Simulation summary

Calculations on a (10-11) slab of Ag5Cu4 (P-3m1) (9.5 Å film) with r2SCAN yield a work function of 4.26 eV.